[r2SCAN+rVV10] Si(001)-(2×1), bare except at the reaction site, reaction SiH2CH3* → SiH2* + CH3* (decomposition of an adsorbed fragment; the group's CH3 moves to a surface Si atom that is bonded to its site, and its Si atom bonds to a surface Si atom that is bonded to its site) at neighbouring atoms of two dimers in one row (Si-SiH2CH3 and Si-H), periodic surface cell, 2.36 nm² (remark: a bare dimer is flat rather than buckled in some state): length of the new C-Si bond in the product = 1.89 Å, length of the new Si-Si bond in the product = 2.35 Å
[HSE06 on r2SCAN geometries] amorphous InGaZnO₄ with a low mass density of 5.24 g cm⁻³, O atom (bonded to 1 In and 3 Zn; to 2 In and 2 Zn without the defect; 2.57 Å from the defect) at an O vacancy (charge 0; the missing O was bonded to 1 Ga and 2 Zn; nearest metals Ga at 1.4 Å, Zn at 1.6 Å, Zn at 2.4 Å, Zn at 3.2 Å and In at 3.5 Å) (remark: such values missed their lab check; a learned potential made the glass; the sign means little, as η is near 1): quadrupole coupling C_Q of ¹⁷O = 3.05 MHz
[r2SCAN] La on Hf's site in a stack of amorphous HfO2 and amorphous SiO2 between TiN(001) electrodes with 1.7 more O per nm², 11.2 Å from the electrode's outer plane at interface 2 (with the amorphous SiO2) and 0.3 Å from the boundary between the oxides, in the amorphous HfO2, at a site bonded to 6 O, 8.6×10¹³ per cm² (remark: one site in one model; includes a wider rearrangement of the stack; not checked against measurements): formation energy at the electrode's Fermi level (against double hcp La and hcp Hf) = -1.60 eV
[optB88-vdW on rev-vdW-DF2 geometries] pristine Ru(0001), ordered monolayer of the amine C6H7N (R-NH2 → RNH2*, R = phenyl), Γ = 4.54 molecules nm⁻², 2/cell (remark: this kind of calculation missed its lab check; such changes were mostly too negative; noisy by about 0.05 eV; not every molecule is bonded to the surface): change in work function on coating = -1.40 eV